| compound | symmetry | method | result |
|---|---|---|---|
| In2TeSe | P-6m2 | HSE06+D3 | lowest zone-center optical phonon frequency (negative if imaginary) 16.18 cm^-1 |
| monoclinic CrMnSe$_{4}$ | C2/m, #12 | rVV10 | lowest zone-center optical phonon frequency (negative if imaginary) 86.14 cm^-1 |
| trigonal Ca$_{2}$Al$_{2}$Se$_{3}$Te$_{2}$ | P$\bar{3}$m1, #164 | rev-vdW-DF2 | lowest zone-center optical phonon frequency (negative if imaginary) 29.96 cm^-1 |
| monoclinic K$_{4}$NiO$_{4}$ | C2/m, #12 | PET-OMat-S (machine-learned potential) | lowest zone-center optical phonon frequency (negative if imaginary) 99.05 cm^-1 |
| tetragonal Pb$_{2}$ZrTiO$_{6}$ (PZT 50/50) | P4/mmm, #123 | MACE-MPA-0+D3(BJ) (machine-learned potential) | lowest zone-center optical phonon frequency (negative if imaginary) -199.6 cm^-1 |
| Zr6RuC | P-1 | MACE-MPA-0 (machine-learned potential) | lowest zone-center optical phonon frequency (negative if imaginary) 70.39 cm^-1 |
| trigonal In$_{4}$Bi | P$\bar{3}$m1, #164 | PBEsol | lowest zone-center optical phonon frequency (negative if imaginary) 22.83 cm^-1; reflectance at 589 nm 86.76 %; refractive index at a wavelength of 589 nm 1.532; extinction coefficient k at 589 nm 6.314; refractive index at a wavelength of 193 nm 0.150; extinction coefficient k at 193 nm 1.897 |
| tetragonal Co$_{2}$Ag | I4/mcm, #140 | EAM (force field) | lowest zone-center optical phonon frequency (negative if imaginary) -98.96 cm^-1 |